DFT results

With TM, we obtain for MnPbNa2Cl6 (R3) a largest local magnetic moment (spin contribution) of 4.472 μ_B. Calculations on Au_Cu (4-fold site) in Cu5MgO8 (I-4m2) (substituted fraction x = 1/10) with HSE06 (remark: not the ground state) yield a largest local magnetic moment (spin contribution) of 0.994 μ_B. Calculations on NdO2 (neodymium dioxide) (C2/m) with HISS yield a largest local magnetic moment (spin contribution) of 2.889 μ_B. Calculations on ReZnF6 (R-3) with PBEsol yield a largest local magnetic moment (spin contribution) of 1.709 μ_B. Calculations on H4MnPO5F (P-1) with r2SCAN yield a largest local magnetic moment (spin contribution) of 4.428 μ_B. With HSE06, we obtain for the (010) face of VTi3O8 (Immm) (9.7 Å thick film) a largest local magnetic moment (spin contribution) of 0.854 μ_B. Calculations on a (001)-oriented film of BiRuPb2O6 (film thickness ~8 Å, plane indexed on the ordered lattice, Sn replacing the outermost Pb atoms) with HSE06 yield a largest local magnetic moment (spin contribution) of 1.514 μ_B. With r2SCAN+rVV10, we obtain for NiSc7Br12 (R-3) a largest local magnetic moment (spin contribution) of 0.543 μ_B. Calculations on Gd2Si2O7 (P21/c) with PBEsol+SOC yield a largest local magnetic moment (spin contribution) of 6.742 μ_B and a max. abs. orbital moment on a single atom of 0.015 μ_B. With HSE06, we obtain for the (110) surface of In2MnZr2Se6 (C2/m) (10.9 Å film) a largest local magnetic moment (spin contribution) of 4.510 μ_B. Calculations on Cr2Tl4F2I5Cl (C2/m) with HISS yield a largest local magnetic moment (spin contribution) of 3.367 μ_B. With PBEsol, we obtain for the (001) face of spinel manganese dioxide (8.0 Å thick film) (remark: not the ground state) a largest local magnetic moment (spin contribution) of 2.550 μ_B. With PBEsol, we obtain for the (11-20) surface of GdCuO2 (R-3m) (5.4 Å film) a largest local magnetic moment (spin contribution) of 6.838 μ_B. Calculations on V2MgCl6 (C2/m) with LDA (remark: not the ground state) yield a largest local magnetic moment (spin contribution) of 3.091 μ_B. Calculations on LaCrS3 (Pnma) with HSEsol yield a largest local magnetic moment (spin contribution) of 2.976 μ_B. With r2SCAN, we obtain for the (010) face of Ru2Ag3LiO6 (C2/m) (4.4 Å thick film) a largest local magnetic moment (spin contribution) of 0.455 μ_B.